Computed values

LDA gives Mg-doped polar orthorhombic ZrO2 (Pca2₁) with Mg on 3.12% of cation sites and charge-compensating vacancies on 1.56% of O sites (clamped to the polar phase's (111) plane at -1% biaxial strain, in its own lowest orientation, one quasi-random Zr31MgO63 cell) (remark: not checked against measurements) an energy relative to the polar Pca21 film of 0.0 meV per formula unit.

HSE06-D3(BJ)//r2SCAN+rVV10 predicts that tricarbonyl(cycloheptatriene)molybdenum adsorbed on a full inhibitor layer of ethanol (bound by EtOH + OH* → C2H5O* + H2O; 5.4 per nm²) on amorphous Al2O3 with 7.2 OH per nm² (1.11 nm² cell) (remark: not checked against measurements; one patch of a glass that a learned potential made; the slab has a lower form) has a molecular adsorption energy (negative if bound) of -0.66 eV.

r2SCAN+rVV10 gives substoichiometric polar Pca2_1 ZrO2 with uncompensated oxygen vacancies occupying 3.12% of the O sublattice (stress-free, Zr32O62 cell) (remark: not checked against measurements) a Hill bulk modulus of 202 GPa and a Hill shear modulus of 106 GPa.

r²SCAN gives the jump of one host Al atom into a neighboring Al vacancy in Mo3Al [Pm-3n] (4.28 Å jump with fractional vector 0.5, 0.5, 0.5) (remark: not checked against measurements) an energy barrier of 7.89 eV.